Simulation summary

Calculations on the YbMn2Ge2(100) surface (space group I4/mmm) (7.8 Å film) with HSE06 (remark: doubtful: it includes the strain energy of another functional's geometry) yield a surface formation energy of 1.3 J/m².
With PET-MAD-S 1.6 (machine-learned potential), we obtain for the Be2HgZnTe4(11-20) surface (space group P3m1) (10.4 Å film) a surface formation energy of 0.2 J/m².